Computed values

r²SCAN+rVV10//PBE0-D3(BJ) run on gas-phase reaction AlH(CH3)F → Al(CH3) + HF (remark: the same calculation in ωB97M-V missed its lab check on main-group barriers; the saddle lies below the separated products) finished: ΔH‡(298 K), single step = 317.1 kJ mol⁻¹
r²SCAN-D4/SMD//B3LYP-D4 run on wet-etch step in which aqueous HF cleaves the Si-Si bond of the SiH(GeH3)(SiH3)-SiH3 cluster representing SiGe, 3 extra explicit H2O, [etchant] = 1 M, associative pathway (remark: this method missed its lab check; in ωB97M-V/SMD it lies below a neighboring minimum, so is no barrier from that side) finished: relative Gibbs free energy of TS1 (Si-F bond forming and 2 H transfers, 25 °C, separated reactants set to zero) = 75.9 kJ mol⁻¹
transition-state theory on RPBE//r²SCAN+rVV10 run on clean a-HfO2, ligand transfer O* + COF2 → O-COF* + F*, which hands F to a top Hf atom (originally bonded to 5 O), surface area of 1.19 nm² per cell (remark: not checked against measurements; one patch of a glass that a learned potential made) finished: log10 of the rate coefficient in s⁻¹ for crossing the activation barrier from the adsorbed state, 150 °C = 10.7, log10 of the rate coefficient in s⁻¹ for crossing the activation barrier from the adsorbed state, 250 °C = 11.0, log10 of the rate coefficient in s⁻¹ for crossing the activation barrier from the adsorbed state, 350 °C = 11.2
rev-vdW-DF2 run on solid Zr(C5H4Me)2Cl2, molecular crystal, space group Pnma, 4 formula units per primitive cell, hypothetical packing copied from the Hf analogue (remark: this method missed its lab check on differences between like compounds) finished: change in zero-point vibrational energy (ZPVE) upon sublimation = -3.5 kJ mol⁻¹
HISS run on wurtzite GaN (P63mc, no. 186), As_N–V_Ga, spin state with total moment 1 μB for defect charge 0 and 0 μB for defect charge -1 (remark: the same atoms are lower as another defect; it has rearranged away from the named sites; one charge is never the lowest (negative U)) finished: total mass-weighted distortion ΔQ (0/-1) = 11.57 amu^½ Å, ΔR_max between charge states 0 and -1 = 1.06 Å
HSE06 hybrid DFT run on an O vacancy holding two H in amorphous In2O3 (remark: a learned potential made the glass; not checked against measurements; in r2SCAN it would probably ionise first at some sites) finished: standard deviation over sites of the lowest single-jump migration barrier (two metal–H to one metal–H plus OH, charge 0) = 0.20 eV, std. dev. of the lowest single-hop energy barrier over sites, H migration among metal sites, charge state 0 = 0.46 eV
rev-vdW-DF2 run on Ru(cyclo[C(CHCH3)CHCHCHCHCH])(CH2CHCHCH2) adsorbed on Ru(10-11) (remark: a bond is so stretched that an adsorbate may be little more than its pieces) finished: shortest ruthenium-ruthenium bond from adsorbate to surface = 2.40 Å, shortest C–Ru bond length between adsorbate and surface = 2.15 Å, longest intra-adsorbate Ru-C bond length = 2.34 Å, max. C-C bond length (adsorbate) = 1.52 Å
r²SCAN+rVV10//rev-vdW-DF2 run on the reaction CH2CH* → C2H2* + H* on Al/Rh-terminated RhAl(110) (remark: the same calculation in rev-vdW-DF2 missed its lab check) finished: E_TS − E_IS, with the adsorbed reactant as initial state = 0.70 eV
DD-PBE0 run on N on O's site in amorphous In-Ga-Zn oxide (In:Ga:Zn = 1:3:2), at an O site originally bonded to Ga at 1.84 Å, Ga at 1.85 Å, Zn at 1.99 Å (remark: a learned potential made the glass; not checked against measurements, and a related check on crystals missed; one site in one model) finished: (1+/1-) transition level below the conduction band = 1.53 eV, (1+/1-) transition level above the valence band = 2.45 eV
r²SCAN on HSE06 geometries run on monoclinic InGaZnO4 (P2/m, no. 10), Zn_Ga–Zn_Ga, Ga and Zn ordered in rows, charge 0, spin 1, about C2h symmetry, nucleus: O with 1 Zn at 1.93 Å and 3 In at 2.17 to 2.20 Å, 2.92 Å from the atom with the most spin, mean of 2 alike (remark: in a test radical the isotropic part was over 25% off the all-electron value) finished: ¹⁷O A_iso = -5.43 MHz, anisotropic ¹⁷O hyperfine coupling constant b (A∥ = a + 2b) = -5.24 MHz
PBEsol (partly with r²SCAN force constants) + T-matrix and Boltzmann transport run on B4 ZnO, Nb_Zn, charge state +3, free-carrier scattering neglected, directionally averaged (remark: the same calculation in r2SCAN missed its lab check on dopants that give free carriers; the defect's scattering is probably a little low; the change in the bonds probably reaches beyond the atoms calculated) finished: κ_L at 300 K with 1 × 10¹⁷ defects/cm³ = 46.3 W/mK, lattice component of the thermal conductivity at 300 K with 1 × 10¹⁸ defects per cm³ = 45.5 W/mK, 300 K lattice thermal conductivity at a defect density of 1E19 cm-3 = 40.0 W/mK, lattice contribution to the thermal conductivity at 300 K with 1 × 10²⁰ defects per cm³ = 23.7 W/mK, 300 K lattice thermal conductivity at a defect density of 1E21 cm-3 = 9.04 W/mK
r²SCAN+rVV10 run on Cu2 cluster adsorbed on clean InP(110), lowest in energy among the heaped or upright isomers finished: shortest Cu-Cu internuclear distance in the cluster = 2.31 Å, shortest adsorbate–P(surface) distance = 2.45 Å, total Bader charge of the cluster = 0.16 e, sum of the Hirshfeld spin moments of the cluster atoms = 0.0 μB, adhesion energy relative to the free cluster frozen in its supported geometry (positive = bound) = 3.27 eV
scalar-relativistic PBE0 run on pair of neutral Co and Rb atoms in vacuum, lowest state found, E(AB) − E(A) − E(B) (remark: not checked against measurements) finished: interaction energy ΔE_int at 1.2 Å = 40.91 eV, interaction energy ΔE_int at 1.3 Å = 25.90 eV, interaction energy ΔE_int at 1.4 Å = 16.45 eV, interaction energy ΔE_int at 1.5 Å = 10.58 eV, interaction energy ΔE_int at 1.6 Å = 6.944 eV, interaction energy ΔE_int at 1.8 Å = 2.816 eV
DD-RSH-CAM run on anosovite-type Ta3N5, Fe_Ta, substitutional on Wyckoff letter c (multiplicity 4), nitrogen coordination number 6, mean neighbour distance 2.08 Å finished: distance between Fe and its nearest neighbor N in the +4 charge state = 1.96 Å, magnitude of the Fe displacement from its lattice site for defect charge +4 = 0.39 Å, distance between Fe and its nearest neighbor N in the +3 charge state = 2.03 Å, magnitude of the Fe displacement from its lattice site for defect charge +3 = 0.31 Å, distance between Fe and its nearest neighbor N in the -2 charge state = 2.02 Å, magnitude of the Fe displacement from its lattice site for defect charge -2 = 0.07 Å
HSE06-D3(BJ)//r²SCAN+rVV10 run on clean Si(001)-2x1 with its in-plane lattice constant changed by −1.5%, reaction As (adatom) + Si (top layer) → As (top layer) + Si (adatom) (incorporation of an adatom), A = 2.29 nm² per surface cell (remark: not checked against measurements) finished: incorporation energy (negative if favorable) = -0.41 eV
r²SCAN+rVV10 run on α-As2Te3, Ga_As, 4i site, CN = 6 (Te), mean d = 2.88 Å finished: Q_Bader(Ga), q = 0 = 0.67 e
LAK + Boltzmann transport run on Al-terminated θ-CuAl2(001) with 16.0 O atoms per nm², deposited at random and annealed, average of 2 samples, 144 Å² surface supercell (remark: the same calculation in r2SCAN missed its lab check on pure metals) finished: non-specularity 1 − p of electron scattering (0 if specular) = 0.810, surface-scattering contribution to the resistivity–thickness product per surface, thick-film limit = 16.38 μΩ cm nm
HSE06 ΔSCF on r²SCAN+rVV10 geometries run on (101) face of alpha-cristobalite SiO2 carrying 4.9 hydroxyls per square nanometre as single silanols, surface O atom (bonded to Si, and to Si of the adsorbate; 0.3 Å below the adsorbate-free surface's top heavy atom) beside the adsorbed product of the step O-SiMe3* + O3 → O-SiMe2(CH2-OOOH)* (earlier: SiMe3(NMe2) binds at O-H and loses NMe2 as HNMe2), surface coverage 0.61 nm⁻² (remark: its lab check passed, but had no case like this; the product may have lower forms) finished: BE(O 1s) relative to E_vac of the surface prior to adsorption (single-line experimental calibration) = 537.56 eV, O 1s binding energy shift relative to the substrate peak = -0.39 eV
transition-state theory on ωB97M-V//r²SCAN+rVV10 run on a-TiO2 (4.1 OH/nm²), MoO2Cl2 adsorbed on a full inhibitor layer of ethanol (bound by EtOH + OH* → C2H5O* + H2O; 4.1 per nm²), cell footprint 1.46 nm², gas pressure set to 10 Pa (remark: not checked against measurements; one patch of a glass that a learned potential made; with estimated vibrations) finished: base-10 logarithm of the equilibrium fractional coverage of the intact adsorbate at 400 °C, without reactions = -6.4
r²SCAN+rVV10 run on non-crystalline Si3N4, reaction Si-N + NH3 → Si-NH2 + H-N of one molecule with one Si-N bond, for one 1.8 Å Si–N bond chosen for its low-energy transition state, attacked Si coordinated by 4 N, leaving N by 3 Si, Si–N–Si angles 114° and 115° to that bond (remark: a learned potential made the glass; other bonds change too) finished: change in zero-point energy on forming the prereaction complex from the gas-phase molecule and the empty glass = 0.13 eV
r²SCAN-D4//ωB97X-D3(BJ) run on gas-phase dissociation MoO2Cl2(SMe2) → MoO2Cl2 + Me2S (remark: not checked against measurements) finished: ΔE_diss(0 K) = 0.59 eV
CCSD(T)//PBE0-D3(BJ) run on the gas-phase reaction TiCp2Me2 → TiCpMe2 + Cp (remark: not checked against measurements) finished: enthalpy of bond dissociation at 298 K = 348.3 kJ mol⁻¹
transition-state theory on optB88-vdW//r²SCAN+rVV10 run on Mo(110) (clean surface), reaction [C4H10O3P]* + Mo(CO)6 → [C4H10O3P]Mo(CO)5* + CO at a full inhibitor layer of butylphosphonic acid (bound by BuPO3H2 → PC4H10O3* + ½ H2; 5.9 per nm²), less one molecule per cell,, cell footprint 1.54 nm², gas pressure set to 10 Pa (remark: not checked against measurements; from a constrained structure, not a true saddle; the reference layer relaxed to a lower form; with estimated vibrations) finished: Arrhenius activation energy at 250 °C, relative to the adsorbed state = 5.80 eV, log k (base 10, k in s⁻¹) for the surface reaction from the adsorbed state at 250 °C = -46.9, log10 of the reactive sticking probability at 250 °C = -58.8
RPBE on rescaled PBEsol geometries run on hexagonal Co (P63/mmc, no. 194), free-standing (11-20) nanofilm (thickness 0.74 nm), 6 ML thick (remark: not checked against measurements) finished: excess energy with respect to bulk at 0 K = 0.403 eV atom⁻¹, effective surface energy γ_eff at 0 K (excess energy per nominal area) = 2.19 J/m2